Simulation summary

Calculations on a substitutional lead impurity at the phosphorus site in a sheet of AlLiP2S6 (substituted fraction x = 1/8) with r2SCAN yield an ionization energy of 6.52 eV. With LDA, we obtain for a film, in (001) orientation, of BiAlO3 (bismuth aluminum oxide) (approximately 10 Å thick, indexed in the ordered unit cell, with Ga on the outermost Bi sites) an ionization energy of 5.59 eV. With HSE06+D3(BJ), we obtain for an isolated sheet of 1T-PdSe2 (1 monolayer) an ionization energy of 5.79 eV. With HISS, we obtain for the (110) surface of Ba2CdAsBi [Cmc21] (18.3 Å film) an ionization energy of 2.90 eV. With PBEsol, we obtain for the (010) surface plane of HgSnS (mercury tin sulfide) [P21/m, No. 11] (t_film = 6.0 Å) (remark: doubtful) an ionization energy of 4.96 eV. With r2SCAN, we obtain for the (110) surface of KSrRhH6 [F-43m] (8.1 Å film) an ionization energy of 5.14 eV. Calculations on the (11-20) surface plane of ordered Cd0.25Zn0.75S [R3m, No. 160] (t_film = 9.6 Å) with HSE06 yield an ionization energy of 6.71 eV. Calculations on the (100) surface plane of BaF4H2O2Te [Pmn21, No. 31] (t_film = 12.3 Å) with rMS-RPBEl yield an ionization energy of 6.76 eV.